Calculated properties

| compound | functional | remark | segregation energy relative to the most stable site in bulk Mo (negative = favourable) [eV] |
|---|---|---|---|
| F diffusion along the Σ3 (112)[1-10] symmetric tilt grain boundary in bcc Mo | r2SCAN | this method missed its lab check | -0.98 |